{"formula": "Cu atom occupying an Hf site in amorphous Hf41Si11N48", "case": "mean value over the sites sampled", "xc": "PBEsol on r2SCAN geometries", "remark": "not checked against measurements; a learned potential made the glass; sites were chosen for an easy hop of the host's atom", "vacancy-mediated migration barrier into an adjacent Hf vacancy [eV]": 0.33}